Computed values

HfZr3SnO10 [R3m] by GGA-PBEsol -> average electron effective mass 2.04 m₀